Computed values

clean molybdenum (110) surface, inhibitor layer of N,N-dimethylaniline (bound by PhNMe2 → C8H10N* + ½ H2), 1.54 nm² supercell
functional: RPBE//r²SCAN+rVV10
remark: r2SCAN+rVV10 missed its lab check on layers' densities and losses
incremental reaction energy per molecule from 0 to 0.7 molecules per nm²: -0.94 eV
incremental reaction energy per molecule from 0.7 to 1.3 molecules per nm²: -0.45 eV
incremental reaction energy per molecule from 1.3 to 2 molecules per nm²: 0.55 eV

clean platinum (111) surface, inhibitor layer of (dimethylamino)trimethylsilane (bound by SiMe3(NMe2) → SiC5H14N* + ½ H2), 1.67 nm² supercell
functional: r²SCAN+rVV10
remark: this method missed its lab check on layers' densities and losses
incremental reaction energy per molecule from 0 to 0.6 molecules per nm²: -1.57 eV
incremental reaction energy per molecule from 0.6 to 1.2 molecules per nm²: -1.35 eV
incremental reaction energy per molecule from 1.2 to 1.8 molecules per nm²: -1.21 eV
incremental reaction energy per molecule from 1.8 to 2.4 molecules per nm²: 0.07 eV

clean tungsten (110) surface, inhibitor layer of butanethiol (bound by BuSH → C4H9* + S* + ½ H2), 1.48 nm² supercell
functional: optB88-vdW//r²SCAN+rVV10
remark: r2SCAN+rVV10 missed its lab check on layers' densities and losses; the first product reacted further; this form may be reached only by further steps
incremental reaction energy per molecule from 0 to 0.7 molecules per nm²: -3.91 eV
incremental reaction energy per molecule from 0.7 to 1.3 molecules per nm²: -4.11 eV
incremental reaction energy per molecule from 1.3 to 2 molecules per nm²: -4.12 eV
incremental reaction energy per molecule from 2 to 2.7 molecules per nm²: -3.44 eV

amorphous SiO<sub>2</sub> with 4.1×10¹⁴ OH/cm², inhibitor layer of acetylacetone (enol) (bound by Hacac → C5H7O2* + H*, opening a bond of the surface), 1.45 nm² supercell
functional: r²SCAN+rVV10
remark: this method missed its lab check on layers' densities and losses; one more molecule would fit; one patch of a glass that a learned potential made; the slab has a lower form; this layer may not form
incremental reaction energy per molecule from 0 to 0.7 molecules per nm²: -1.19 eV
incremental reaction energy per molecule from 0.7 to 1.4 molecules per nm²: -0.37 eV

bare Cu(100) substrate, ordered monolayer of the alkyne C20H38 (R-C≡CH → RCC* + ½ H2, R = octadecyl)
functional: optB88-vdW on rev-vdW-DF2 geometries
remark: not checked against measurements; a small difference, which magnifies errors
ΔE<sub>rxn</sub> per additional molecule for a coverage change from 3.94 to 4.51 nm⁻² (exothermic if negative): -2.5 eV
ΔE<sub>rxn</sub> per additional molecule for a coverage change from 4.51 to 5.26 nm⁻² (exothermic if negative): -3.0 eV

H/Si(100)-(2×1) at one H per dimer atom, inhibitor layer of butanal (bound by butanal + H* → C4H9O*), 1.18 nm² supercell
functional: HSE06-D3(BJ)//r²SCAN+rVV10
remark: r2SCAN+rVV10 missed its lab check on layers' densities and losses; this layer may not form
incremental reaction energy per molecule from 5.1 to 5.9 molecules per nm²: -1.69 eV
incremental reaction energy per molecule from 5.9 to 6.8 molecules per nm²: -1.36 eV

adsorbate-free anatase TiO<sub>2</sub>(101), ordered monolayer of the carboxylic acid C3H6O2 (R-COOH → RCOO* + H*, R = ethyl, H* on a surface anion)
functional: r²SCAN+rVV10 on rev-vdW-DF2 geometries
remark: not checked against measurements; a small difference, which magnifies errors
ΔE<sub>rxn</sub> per additional molecule for a coverage change from 2.58 to 3.45 nm⁻² (exothermic if negative): -1.5 eV

bare Ru(0001) substrate, ordered monolayer of the carboxylic acid C9H18O2 (R-COOH → RCOO* + ½ H2, R = octyl)
functional: optB88-vdW on rev-vdW-DF2 geometries
remark: not checked against measurements; a small difference, which magnifies errors
ΔE<sub>rxn</sub> per additional molecule for a coverage change from 3.97 to 4.54 nm⁻² (exothermic if negative): -2.8 eV
ΔE<sub>rxn</sub> per additional molecule for a coverage change from 4.54 to 5.29 nm⁻² (exothermic if negative): -1.7 eV